Simulation summary

crystal  case  theory  remark  result
initially bare anatase TiO2(001), after replacing 3.1 O per nm² by 2 F each  1.28 nm² cell  r2SCAN+rVV10  the starting surface has a lower form  valence band maximum of the slab's upper half relative to vacuum -8.89 eV; conduction band edge of the slab's upper half on the absolute (vacuum) scale -6.06 eV
Ga-Zn-O in the amorphous phase (Ga:Zn at. ratio 5:1)  Ga atom (with a share of the trapped electrons; neighbours O at 1.87, 1.88 and 1.91 Å; nearest metal Ga at 2.43 Å; 2.99 Å from the defect) at interstitial H (charge -1; as a hydroxyl; nearest metals Ga at 2.4 Å, Ga at 2.5 Å, Ga at 2.8 Å, Ga at 3.0 Å and Ga at 3.2 Å)  r2SCAN ΔSCF  not checked against measurements; a learned potential made the glass; metals trap two of the electrons; includes a lasting rearrangement of the glass; without the cell's charged background, about 0.2 eV higher per unit of positive charge  ΔE_B(Ga 2p) with respect to the pristine-film Ga average -1.10 eV